DFT results

polar o-HfO2 with 3.12% of the cations replaced by Mg and 1.56% of the O sites left vacant as compensation, (001) thin film under -3% biaxial strain, one quasirandom Hf31MgO63 supercell
functional: r2SCAN+rVV10
volume per cation site: 31.78 Å³
mean polar displacement of the anions from their fluorite sites: 0.294 Å
mean in-plane stress (positive if tensile): -15.7 GPa